We ran DFT-PBEsol on MgPbSSe (C2/m) and found that its directional harmonic mean hole mass ⟨1/m_h*⟩⁻¹ is 0.669 m₀.

When Pb7S3Se4 (C2/m) is calculated with DFT (LDA) (remark: doubtful: the gap is so narrow that the bands may be inverted), the directional harmonic mean hole mass ⟨1/m_h*⟩⁻¹ is 0.101 m₀.

When Sn2PbSrO6 (No. 121) is calculated with rSCAN, the directional harmonic mean hole mass ⟨1/m_h*⟩⁻¹ is 1.399 m₀.

When PtSrH4 (No. 71) is calculated with DFT-PBEsol, the directional harmonic mean hole mass ⟨1/m_h*⟩⁻¹ is 0.421 m₀, the Hill shear modulus is 20.06 GPa, the Hill-averaged Young's modulus is 52.19 GPa, the isotropic Poisson ratio (VRH) is 0.301 and the longitudinal sound speed in the polycrystalline material is 3.242 km/s.